Task: estimate the r2SCAN+rVV10 result for CsNiPu2Se4 (Cmcm, #63).
Answer: ⟨q_Bader⟩(Cs) 0.77 e, ⟨q_Bader⟩(Ni) 0.38 e, ⟨q_Bader⟩(Pu) 1.68 e and ⟨q_Bader⟩(Se) -1.13 e

Q: What does r2SCAN give for Mg3PtAg2 (P-3m1)?
A: The ⟨q_Bader⟩(Mg) is 1.59 e, the ⟨q_Bader⟩(Pt) is -2.35 e and the ⟨q_Bader⟩(Ag) is -1.20 e.